At the TASK level, a Ge substitutional on Sb in RbSbF3Br (P-1, triclinic) (1 in 6) shows a total magnetization of the cell of 1 Bohr magnetons and a maximum atom-resolved spin moment of 0.398 Bohr magnetons.